Calculated properties

Within HSE06, Ge on Si's site next to a vacancy of Si in beta-Si3N4 (P63/m) (charge -1, spin 1/2, about C1 symmetry, nucleus: N with 2 Si at 1.63 Å, 3.17 Å from the atom with the most spin) is found to have a ¹⁴N isotropic hyperfine coupling constant of 6.34 MHz, a ¹⁴N dipolar HFCC A_dip (A∥ = A_iso + 2A_dip) of 1.38 MHz, a ¹⁴N nuclear quadrupole coupling constant of 0.88 MHz, a quadrupolar asymmetry parameter η_Q of 0.60, a ∫(ρ↑ − ρ↓) dV over the atom's Voronoi cell of 0.026 electrons and a s-projected spin magnetization within the atom's PAW sphere of 0.002 electrons.

An aluminum-on-nitrogen antisite (Al_N) in wurtzite aluminium nitride (charge -1, spin 1/2, about Cs symmetry, nucleus: N with 4 Al at 1.84 to 1.90 Å, 3.21 Å from the atom with the most spin, mean of 2 alike) was studied in HSE06, where its ¹⁴N isotropic hyperfine coupling constant equals 3.60 MHz, its ¹⁴N dipolar HFCC A_dip (A∥ = A_iso + 2A_dip) equals 0.64 MHz, its ¹⁴N nuclear quadrupole coupling constant equals -0.84 MHz, its quadrupolar asymmetry parameter η_Q equals 0.39, its ∫(ρ↑ − ρ↓) dV over the atom's Voronoi cell equals 0.013 electrons and its s-projected spin magnetization within the atom's PAW sphere equals 0.002 electrons.

Ga on N's site in wurtzite GaN (P63mc) (charge -1, spin 1/2, about Cs symmetry, nucleus: N with 4 Ga at 1.91 to 1.98 Å, 3.27 Å from the atom with the most spin) was studied in DD-PBE0 on HSE06 geometries, where its ¹⁴N isotropic hyperfine coupling constant equals 9.27 MHz, its ¹⁴N dipolar HFCC A_dip (A∥ = A_iso + 2A_dip) equals 1.51 MHz, its ¹⁴N nuclear quadrupole coupling constant equals -0.78 MHz and its ∫(ρ↑ − ρ↓) dV over the atom's Voronoi cell equals 0.033 electrons.